Computed values

Zn_5 cluster on monolayer WS2, no reaction with the surface
functional: rev-vdW-DF2
remark: the same calculation in r2SCAN+rVV10 missed its lab check; a larger cell may hold a lower, longer shape
energy of the heaped or upright form less the flat-lying form: 0.03 eV

amorphous multicomponent oxide with In, Ga and Zn cations in a mole ratio of 10:1:1, O atom (bonded to 4 In at 2.03 to 2.50 Å), melt-quench model no. 6, without defects
functional: HSE06 on r²SCAN geometries
remark: such values missed their lab check; a learned potential made the glass
quadrupole coupling C_Q of ¹⁷O: -3.12 MHz

reaction Al(N(CH3)2)(dmap)* → Al(dmap)* + N(CH3)2* on Al-terminated Ni2Al3(10-11), dmap: 1-dimethylamino-2-propoxide
functional: rev-vdW-DF2
remark: this method puts whole depositions too far uphill
reaction energy (each species adsorbed separately): 0.06 eV

amorphous In-Zn oxide (In:Zn = 5:1), O atom (bonded to 3 In and 1 Zn; 3.10 Å from the defect) at interstitial H (charge -1; as a hydroxyl; nearest metals Zn at 2.6 Å, In at 2.6 Å, In at 2.7 Å, In at 2.8 Å and In at 2.8 Å)
functional: r2SCAN
remark: not checked against measurements; a learned potential made the glass; it may ionize in a larger cell; metals trap two of the electrons, and in HSE06 such forms are almost never as stable as charge +1; includes a lasting rearrangement of the glass; without the cell's charged background, about 0.2 eV higher per unit of positive charge; with the core hole its sign may differ
initial-state O 1s binding-energy shift (relative to its element's mean in the defect-free film): 0.30 eV
initial-state O 1s binding-energy shift (relative to the same atom without the defect): -0.04 eV

freestanding (210)-oriented antipolar Pbca Hf0.5Zr0.5O2 thin film with a thickness of 8 cation layers, orientation given in the axes of a 10.0 × 5.2 × 5.1 Å cell, Hf planes alternating with Zr planes, 6 H2O per surface, in-plane cell area 73 Å²
functional: r²SCAN+rVV10
remark: not checked against measurements; sensitive to the arrangement of H
mean bond length in cation layer 7 (counted from the face with the higher vacuum level): 2.140 Å
mean bond length in cation layer 8 (counted from the face with the higher vacuum level): 2.137 Å

zircon (ZrSiO4), Ag dopant on a Si site (AgSi)
functional: r2SCAN
remark: the spin is unsure; this charge state isn't settled
local moment on the Ag atom (charge +2, in its PAW sphere): -0.01 μB
local moment on the Ag atom (charge 0, in its PAW sphere): 0.19 μB
local moment on the Ag atom (charge -2, in its PAW sphere): 0.45 μB

hafnium orthosilicate (I41/amd), Y dopant on a Hf site (YHf), charge 0, spin 1/2, about C1 symmetry, nucleus: O with 1 Si at 1.66 Å and 2 Hf at 2.11 to 2.82 Å, with the most spin
functional: HSE06
remark: the defect's images may have set the spin's place
net p spin on the atom (in its PAW sphere): 0.477 electrons

indium gallium zinc oxide (P2/m), F–Sn complex (F_i–Sn_Ga), ordered-cation model, N↑ − N↓ equivalent to 1 μB at q = +1 and 0 μB at q = 0
functional: DD-r²SCAN + one-dimensional multiphonon theory with HSE06 coupling
remark: one vibration describes it poorly; other routes probably dominate; such values missed their lab check badly, and real capture can be far faster
direct multiphonon capture cross-section at 300 K (electron capture at charge +1): 1.1e-16 cm²

AlH3* → AlH2* + H* on the Al-terminated NiAl(100) surface
functional: rev-vdW-DF2
remark: this method puts whole depositions too far uphill
reaction energy (each species adsorbed separately): -0.01 eV

exit-channel complex of the gas-phase TaHF4 + AlH3 → TaH2F3 + AlH2F ligand exchange, multiplicity: singlet
functional: ωB97X-D3(BJ)
Ta-F distance (bond that the reaction breaks): 3.92 Å
Ta-F Mayer bond order (bond that the reaction breaks): 0.00
Al-H distance (bond that the reaction breaks): 2.83 Å
Al-H Mayer bond order (bond that the reaction breaks): 0.00
Ta-H distance (bond that the reaction forms): 1.75 Å
Ta-H Mayer bond order (bond that the reaction forms): 0.98

bond cleavage in HCOOH* to yield HCOO* and H* on Ir(211) with an acetylacetonate adlayer of 1.6 ligands nm⁻², 1.82 nm² cell, acac: acetylacetonate
functional: harmonic transition-state theory on r²SCAN+rVV10//rev-vdW-DF2
remark: the same calculation in rev-vdW-DF2 missed its lab check on clean surfaces' barriers; the layer rearranges into a lower form than its reference; the layer has a lower arrangement that the search missed; counts from the reactant's rearranged layer; the top may be too high, as its layer is in a higher form than the reactant's; the search may have missed a lower arrangement of the layer
log10 of the forward rate constant in s⁻¹ (200 °C): 10.7
log10 of the forward rate constant in s⁻¹ (300 °C): 11.1
log10 of the forward rate constant in s⁻¹ (400 °C): 11.4
log10 of the backward rate constant in s⁻¹ (300 °C, per site at unit coverages): -1.6

hafnium dioxide (Pca21), vacancy–Al complex (VO–AlHf), charge 0, spin 1/2, on the O site with 4 Hf at a mean 2.18 Å, about C1 symmetry, nucleus: O with 4 Hf at 2.12 to 2.32 Å, 4.12 Å from the atom with the most spin
functional: r²SCAN on HSE06 geometries
remark: the electron may be partly the host's own; the sign means little, as η is near 1
quadrupole coupling eQVzz/h of ¹⁷O: -1.15 MHz

monoclinic zirconium oxide (P21/c), Cl dopant on an O site (ClO), 3-fold Zr-coordinated O site, mean distance 2.09 Å, total magnetic moment 1 μB for q = +2 and 0 μB for q = +1
functional: r2SCAN
remark: one charge is never the lowest (negative U); one charge would lose its carrier to a band; from an extrapolated curve; such values missed their lab check
relaxation energy (charge +2, from the geometry of charge +1): 0.80 eV
Huang Rhys factor (charge +2, from the geometry of charge +1): 27

Ge(100)-(2×1) surface made up of H–Ge–Ge–SH dimers with all SH groups on one side of the row, band of the S-H stretch of weakly hydrogen-bonded SH bonded to Ge (one mode per cell) at the reacting site after the step S-H* + SiMe3(NMe2) → S-SiMe3* + HNMe2, A_cell = 1.3 nm²
functional: r²SCAN+rVV10
remark: the product may have lower forms
harmonic wavenumber: 2531 cm-1
harmonic wavenumber with D in place of H: 1818 cm-1

Al(CH3CH(CH2)CH3)2(hfac) adsorbed on Al/Cu-terminated θ-CuAl2(101), hfac: hexafluoroacetylacetonate
functional: detailed balance with unit sticking on optB88-vdW//rev-vdW-DF2
remark: the same calculation in rev-vdW-DF2 missed its lab check on binding energies; the surface itself rearranges
log10 of the desorption rate constant in s⁻¹ (200 °C): -2.5
log10 of the desorption rate constant in s⁻¹ (300 °C): 1.4
log10 of the desorption rate constant in s⁻¹ (400 °C): 4.2

S at the (11-24)[1-100] symmetric tilt grain boundary in hcp Ru, interstitial, 1.55 solute atoms per nm²
functional: r2SCAN
shortest S-Ru distance: 2.23 Å
Bader charge of the S solute: -0.62 e
expansion normal to the boundary, relative to the clean one: 0.13 Å